Simulation summary

PET-OMat-S (machine-learned potential) run on orthorhombic Pt4SiGe (space group Pmn2_1) (remark: without LO-TO splitting) finished: highest phonon wavenumber at q = 0 (without LO–TO splitting) = 391 cm^-1
EAM (force field) run on monoclinic Ni6Co3Cu5 (space group Cm) (remark: without LO-TO splitting) finished: highest phonon wavenumber at q = 0 (without LO–TO splitting) = 297 cm^-1
MACE-MPA-0+D3(BJ) (machine-learned potential) run on CaTe2O5 (space group C2/c) (remark: without LO-TO splitting) finished: highest phonon wavenumber at q = 0 (without LO–TO splitting) = 762 cm^-1
DFT-PBEsol run on YGaH4F2 (space group I4/mmm) (remark: without LO-TO splitting) finished: highest phonon wavenumber at q = 0 (without LO–TO splitting) = 1910 cm^-1
PET-OMat-S (machine-learned potential) run on tetragonal GaHgMn2 (space group P4/mmm) (remark: without LO-TO splitting) finished: highest phonon wavenumber at q = 0 (without LO–TO splitting) = 219 cm^-1
PET-MAD-S 1.6 (machine-learned potential) run on trigonal HgCuLuAs2 (space group P3m1) (remark: without LO-TO splitting) finished: highest phonon wavenumber at q = 0 (without LO–TO splitting) = 202 cm^-1
MACE-MPA-0 (machine-learned potential) run on rhombohedral GaAu2RhSc4 (space group R-3m) (remark: without LO-TO splitting) finished: highest phonon wavenumber at q = 0 (without LO–TO splitting) = 202 cm^-1
HISS run on tetragonal W4Ti (space group I4/m) (remark: without LO-TO splitting) finished: highest phonon wavenumber at q = 0 (without LO–TO splitting) = 306 cm^-1
SevenNet-l3i5 (machine-learned potential) run on Sr2Cu2ZrSe5 (space group C2/m) (remark: without LO-TO splitting) finished: highest phonon wavenumber at q = 0 (without LO–TO splitting) = 192 cm^-1
MACE-MPA-0 (machine-learned potential) run on monoclinic Pt3Co2 (space group C2/m) (remark: without LO-TO splitting) finished: highest phonon wavenumber at q = 0 (without LO–TO splitting) = 198 cm^-1
MACE-MPA-0 (machine-learned potential) run on Pt3AlNi4 (space group Pmm2) (remark: without LO-TO splitting) finished: highest phonon wavenumber at q = 0 (without LO–TO splitting) = 276 cm^-1
MACE-MPA-0 (machine-learned potential) run on monoclinic Hg2SnSTe2 (space group C2/m) (remark: without LO-TO splitting) finished: highest phonon wavenumber at q = 0 (without LO–TO splitting) = 201 cm^-1